{"compound": "β-Si3N4", "space_group": "P63/m", "system": "Ge on Si's site next to a vacancy of N, charge 0, spin 1/2, on the N site with 3 Si at a mean 1.73 Å, about Cs symmetry", "method": "r²SCAN on HSE06 geometries", "net spin on all the Ge atoms [electrons]": 0.08, "net spin on all the N atoms [electrons]": 0.31, "net spin on all the Si atoms [electrons]": 0.60}
{"compound": "methylated a-SiO2 (SiOCH model) with 2.8 Si-CH3 and 1.4 OH per nm²", "system": "reaction O-H* + MoO2Cl2 → O-MoO2Cl* + HCl at a full inhibitor layer of (dimethylamino)trimethylsilane (bound by SiMe3(NMe2) + H* → SiC3H9* + C2H7N; 0.7 per nm²), simulation cell cross-section 1.45 nm²", "method": "r²SCAN+rVV10", "remark": "one patch of a glass that a learned potential made; the slab may have a lower form", "reacting H-Cl distance at the transition state [Å]": 1.46, "reacting Mo-O distance at the transition state [Å]": 2.01, "reacting O-H distance at the transition state [Å]": 1.32, "reacting Mo-Cl distance at the transition state [Å]": 2.78}
{"compound": "gaseous Co2(CO)8", "system": "name: dicobalt octacarbonyl", "method": "ωB97M-V//ωB97X-D3(BJ)", "remark": "spin-contaminated", "change in the cation's energy on relaxing from the neutral's geometry (the cation is rearranged) [eV]": -0.62, "change in the anion's energy on relaxing from the neutral's geometry (the anion is rearranged) [eV]": -0.68}
{"compound": "gas-phase EI fragmentation pathway RhHCl2 + e⁻ → RhHCl + Cl⁺ + 2e⁻", "method": "r²SCAN-D4//ωB97X-D3(BJ)", "remark": "not checked against measurements; a ground state's spin is unsure", "thermochemical threshold energy at 0 K [eV]": 16.40}
{"compound": "amorphous InGaZnO4 with a low mass density of 5.53 g cm⁻³", "system": "O atom (bonded to 1 Ga and 3 Zn at 1.86 to 2.08 Å), no defects, quench #1", "method": "HSE06 on r²SCAN geometries", "remark": "such values missed their lab check; a learned potential made the glass", "quadrupole coupling C_Q of ¹⁷O [MHz]": -2.53}
{"compound": "Zr-site Cu in free-standing 1T-ZrS2 single layer", "method": "rev-vdW-DF2", "remark": "not checked against measurements", "formation energy when neutral (from fcc Cu and hcp Zr) [eV]": 6.34}
{"compound": "bixbyite indium oxide", "space_group": "Ia-3", "system": "Pb at the In position, Wyckoff position 24d, 6 O neighbors, mean distance 2.19 Å, chemical potentials referenced to the elemental phases (Δμi = 0)", "method": "HSE06", "remark": "not checked against measurements", "formation energy with Fermi level in mid gap [eV]": 1.24, "most stable charge with Fermi level in mid gap [e]": 1, "formation energy with Fermi level at valence band top (charge +1) [eV]": -0.07}
{"compound": "the gas-phase dissociation CHF2Br⁻ (in loosely held pieces) → CF2Br⁻ + H", "method": "ωB97M-V//ωB97X-D3(BJ)", "remark": "not checked against measurements", "dissociation energy at 0 K [eV]": 2.74}